Simulation summary

Formula	Space group	Theory	States at the Fermi level [per eV per atom]
trigonal Ba2CuPtO6	P-3m1	r2SCAN+U	0.44
monoclinic Mn2Al9	P21/c	DFT (r2SCAN)	0.44
orthorhombic Sr2Cu2Sn3	Cmcm	DFT (r2SCAN)	0.38
rhombohedral Sc3Ge2	R-3	DFT (r2SCAN)	0.58
tetragonal ScRhCuSi2	I-4m2	DFT (r2SCAN)	0.60
Y2Rh3IrSi4	P-4m2	DFT (r2SCAN)	0.53
trigonal V2W3Mo4	P-3m1	DFT (r2SCAN)	0.47
cubic LaAg3Ti4O12	Im-3	DFT (r2SCAN)	0.26
PrNi5	P6/mmm	DFT (r2SCAN)	0.72
YNiGa2Al2	Cmcm	DFT (r2SCAN)	0.31
tetragonal LaCoSi	P4/nmm	r2SCAN+rVV10	0.29
hexagonal SrGe2	P63mc	DFT (r2SCAN)	0.080